Calculations on a two-dimensional crystal of Pt3Te2 (biaxially strained in plane by -1%) with PBE (remark: doubtful) yield a density of states N(E) averaged over approximately E_F ± 0.2 eV of 0.340 states/eV per atom.
Calculations on Ga2PSb (P3m1) (on the lattice of In2PSb) with r²SCAN+D4 yield a density of states N(E) averaged over approximately E_F ± 0.2 eV of 0.059 states/eV per atom.
With PW91, we obtain for AuIn4 (Ccce) a density of states N(E) averaged over approximately E_F ± 0.2 eV of 0.389 states/eV per atom.
Calculations on HfTi4N5 (R-3m) (+1% biaxial strain in the (0001) plane) with PBEsol yield a density of states N(E) averaged over approximately E_F ± 0.2 eV of 0.414 states/eV per atom, an E(ε) − E(0) of 2.998 meV/atom and an avg. in-plane stress (+ = tension) of 5.173 GPa.
With r²SCAN, we obtain for Fe4NbY (F-43m) a density of states N(E) averaged over approximately E_F ± 0.2 eV of 0.594 states/eV per atom, a spin polarisation of the electronic states near the Fermi level of 1.48 % and a max. atomic spin moment m_s of 2.300 Bohr magnetons.
With optB88-vdW, we obtain for W2V2CN3 (Pmm2) ((001)-plane biaxial strain: +1%) a density of states N(E) averaged over approximately E_F ± 0.2 eV of 0.317 states/eV per atom, an E(ε) − E(0) of 4.568 meV/atom and an avg. in-plane stress (+ = tension) of 7.592 GPa.
With PBE, we obtain for TeMoO6 (Pmm2) (at a pressure of 12 GPa) a density of states N(E) averaged over approximately E_F ± 0.2 eV of 0.025 states/eV per atom.
Calculations on GaInNAs (R3m) (uniaxial strain ε = -2% along [0001]) with r²SCAN yield a density of states N(E) averaged over approximately E_F ± 0.2 eV of 0.070 states/eV per atom.
Calculations on PbZnAg4Li2 (R-3m) ((0001)-plane biaxial strain: -2.4%) with PBE yield a density of states N(E) averaged over approximately E_F ± 0.2 eV of 0.284 states/eV per atom, an E(ε) − E(0) of 8.104 meV/atom and an avg. in-plane stress (+ = tension) of -2.818 GPa.
With PBEsol, we obtain for Ni3Co3Mg2C2 (Pmmm) a density of states N(E) averaged over approximately E_F ± 0.2 eV of 0.549 states/eV per atom.
Calculations on SnZn2Hg (F-43m) with r²SCAN+D3(BJ) (remark: doubtful: the k-mesh, or the interpolation on it, may be too coarse) yield a density of states N(E) averaged over approximately E_F ± 0.2 eV of 0.367 states/eV per atom.
Calculations on PbVAs2Cl2 (P2/m) (at a pressure of 0.5 GPa) with r²SCAN+rVV10 yield a density of states N(E) averaged over approximately E_F ± 0.2 eV of 0.542 states/eV per atom, a spin polarisation of the electronic states near the Fermi level of 39.23 % and a max. atomic spin moment m_s of 1.405 Bohr magnetons.
With vdW-DF-cx, we obtain for TaRuIrCo (Pmmm) a density of states N(E) averaged over approximately E_F ± 0.2 eV of 0.864 states/eV per atom and an average band velocity magnitude at E_F of 3.855 10⁵ m/s.
Calculations on a two-dimensional crystal of TiSSe with PBE yield a density of states N(E) averaged over approximately E_F ± 0.2 eV of 0.262 states/eV per atom.
Calculations on HfNb3Si4 (Pm) (-1.2% uniaxial strain along [100]) with PBEsol yield a density of states N(E) averaged over approximately E_F ± 0.2 eV of 0.532 states/eV per atom.
With LDA, we obtain for SnCuIn2 (C2/m) (at a pressure of 0.5 GPa) a density of states N(E) averaged over approximately E_F ± 0.2 eV of 0.390 states/eV per atom and an average band velocity magnitude at E_F of 11.08 10⁵ m/s.
Calculations on fcc aluminum (at a pressure of 6 GPa) with PBEsol yield a density of states N(E) averaged over approximately E_F ± 0.2 eV of 0.362 states/eV per atom and an average band velocity magnitude at E_F of 14.83 10⁵ m/s.
Calculations on V2CSi (R-3m) with vdW-DF-cx yield a density of states N(E) averaged over approximately E_F ± 0.2 eV of 0.986 states/eV per atom and an average band velocity magnitude at E_F of 2.817 10⁵ m/s.
With r²SCAN, we obtain for rock-salt LaTe (Fm-3m) a density of states N(E) averaged over approximately E_F ± 0.2 eV of 0.671 states/eV per atom and an average band velocity magnitude at E_F of 6.755 10⁵ m/s.
Calculations on TiWN2 (R-3m) with r²SCAN yield a density of states N(E) averaged over approximately E_F ± 0.2 eV of 0.504 states/eV per atom and an average band velocity magnitude at E_F of 6.006 10⁵ m/s.
Calculations on PdCeHg (P-62m) with r²SCAN yield a density of states N(E) averaged over approximately E_F ± 0.2 eV of 1.302 states/eV per atom, a spin polarisation of the electronic states near the Fermi level of 42.08 % and a max. atomic spin moment m_s of 0.861 Bohr magnetons.
Calculations on Al3InC3 (P-6m2) (+1% [0001] uniaxial strain, lateral dimensions fixed) with r²SCAN yield a density of states N(E) averaged over approximately E_F ± 0.2 eV of 0.223 states/eV per atom.
Calculations on Cu2Nb (P6422) (at a pressure of 1.5 GPa) with PBE yield a density of states N(E) averaged over approximately E_F ± 0.2 eV of 0.669 states/eV per atom.
Calculations on Ni2CoSi6 (Immm) with PBEsol yield a density of states N(E) averaged over approximately E_F ± 0.2 eV of 0.149 states/eV per atom.
With PBEsol, we obtain for ReVS2Te2 (P-6m2) (in the NbReS2Te2 lattice) a density of states N(E) averaged over approximately E_F ± 0.2 eV of 0.623 states/eV per atom, a spin polarisation of the electronic states near the Fermi level of -22.06 % and a max. atomic spin moment m_s of 1.006 Bohr magnetons.
Calculations on Ti4CN (I-4m2) with PBEsol yield a density of states N(E) averaged over approximately E_F ± 0.2 eV of 0.522 states/eV per atom.
With PBE, we obtain for Zr3CN2 (P-3m1) ((11-20)-plane biaxial strain: -0.75%) a density of states N(E) averaged over approximately E_F ± 0.2 eV of 0.300 states/eV per atom.
Calculations on ZrTiSi2 (Pmc21) with PBEsol+SOC yield a density of states N(E) averaged over approximately E_F ± 0.2 eV of 0.291 states/eV per atom.
With r²SCAN, we obtain for Au2LaSi2 (I4/mmm) ((001)-plane biaxial strain: -1%) a density of states N(E) averaged over approximately E_F ± 0.2 eV of 0.252 states/eV per atom, an E(ε) − E(0) of 2.038 meV/atom and an avg. in-plane stress (+ = tension) of -1.722 GPa.
Calculations on FePb2TeO6 (Fm-3m) with PBE (remark: doubtful) yield a density of states N(E) averaged over approximately E_F ± 0.2 eV of 0.171 states/eV per atom and a spin polarisation of the electronic states near the Fermi level of -83.10 %.
With LDA, we obtain for SnCuAg (I4/mmm) (uniaxial strain ε = +1.2% along [110]) a density of states N(E) averaged over approximately E_F ± 0.2 eV of 0.320 states/eV per atom.
With LDA, we obtain for TiNbCo4 (F-43m) (+3.6% biaxial strain in the (111) plane, other dimensions held) a density of states N(E) averaged over approximately E_F ± 0.2 eV of 1.676 states/eV per atom, a spin polarisation of the electronic states near the Fermi level of -2.34 % and a max. atomic spin moment m_s of 0.169 Bohr magnetons.